Simulation summary

Calculations on monoclinic Be$_2$HgZnSe$_4$ (Cm) (+3.6% shear strain between [100] and [010]) with DFT-r2SCAN (remark: without LO-TO splitting) yield a maximum zone-center phonon frequency (no LO-TO splitting) of 511 1/cm.
Calculations on trigonal HgZnSe$_2$ (P3m1) (on the lattice of HgZnS2) with Stillinger-Weber (force field) (remark: without LO-TO splitting) yield a maximum zone-center phonon frequency (no LO-TO splitting) of 360 1/cm.
Calculations on cubic V$_3$W$_5$ (Im-3m) with DFT-PBEsol yield a bulk elastic modulus of 279 GPa.
Calculations on orthorhombic Rb$_3$CuI$_2$ (Immm) (+0.5% biaxial strain in the (001) plane) with LDA+U yield a strain energy of 0.148 meV per atom and a mean in-plane normal stress in the tension-positive convention of 0.109 GPa.
With SevenNet-l3i5 (machine-learned potential), we obtain for orthorhombic Y$_2$ZrNiCu$_2$Al$_3$ (Amm2) a Hill-averaged shear modulus G$_H$ of 28.08 GPa, a modulus of elasticity (Hill average) of 76.25 GPa, a Poisson's ratio (Hill) of 0.358, an aggregate compressional wave velocity V$_P$ of 4.801 km/s, a polycrystalline shear wave velocity of 2.261 km/s and a θ$_D$ from elastic constants of 289.1 K.
Calculations on Ta2TiWSi4 (Pmm2) with DFT-HSE06 yield a density of states within about 0.2 eV of the Fermi energy of 0.319 states/eV per atom.
With vdW-DF-cx, we obtain for tetragonal CdGa$_2$ (I4$_1$/amd) a density of states within about 0.4 eV of the Fermi energy of 0.391 states/eV per atom.
With EAM (force field), we obtain for cubic PtAl$_7$ (Fm-3m) a V/N of 16 Å^3/atom.